DFT results

Compound; Symmetry; Case; Method; Remark; Result
IrCu2; P-3m1; (0001) surface, 18.8 Å film; r²SCAN; -; density of states within about 0.2 eV of the Fermi energy 0.663 states/eV per atom
RuPtNi2Al2; P4mm; -; r2SCAN-L; -; density of states within about 0.2 eV of the Fermi energy 0.882 states/eV per atom
Mn2YB2; I4/mmm; (100)-oriented surface, d_slab = 3.4 Å; r²SCAN; -; "density of states within about 0.2 eV of the Fermi energy 0.539 states/eV per atom; spin polarization ratio near the Fermi energy 24.47 %; max. atomic spin moment ms 3.522 μB"
GdTe2; P4/nmm; (100) surface, 6.6 Å film; r²SCAN; doubtful; density of states within about 0.2 eV of the Fermi energy 0.516 states/eV per atom
Ag2Mg5Ca; Immm; -; r2SCAN+D3(BJ)-ATM; -; density of states within about 0.2 eV of the Fermi energy 0.464 states/eV per atom
Bi2Mn2Ba; I4/mmm; (101)-oriented surface, d_slab = 12.9 Å; HSE; not the ground state; "density of states within about 0.2 eV of the Fermi energy 0.216 states/eV per atom; spin polarization ratio near the Fermi energy 17.49 %; max. atomic spin moment ms 4.317 μB"
NiPdPtMo; P4mm; -; HSE; -; "density of states within about 0.2 eV of the Fermi energy 0.524 states/eV per atom; Fermi-surface average of vF 6.175 10⁵ m/s"
Zn4Ag; C2/m; (001)-oriented surface, d_slab = 16.5 Å; vdW-DF3-opt2; doubtful; density of states within about 0.2 eV of the Fermi energy 0.278 states/eV per atom